Calculated properties

solid Pt(C10H5F7NO)2 (C10H5F7NO has SMILES [O-]C(=Cc1ccccn1)C(F)(F)C(F)(F)C(F)(F)F), molecular crystal, space group P21/c, 2 formula units per primitive cell, hypothetical packing copied from the Pd analogue by PBE0-D4//rev-vdW-DF2 (remark: the same calculation in rev-vdW-DF2 missed its lab check on differences between like compounds) -> sublimation enthalpy at 298 K 148.1 kJ/mol
sublimation Mg2(thd)2(dmamp)2(s) → Mg2(thd)2(dmamp)2(g), molecular crystal, space group P-1, 1 formula unit per primitive cell by rev-vdW-DF2 (remark: this method missed its lab check on differences between like compounds; this functional's sublimation energies depend on the pseudopotentials) -> sublimation enthalpy at 298 K 170.2 kJ/mol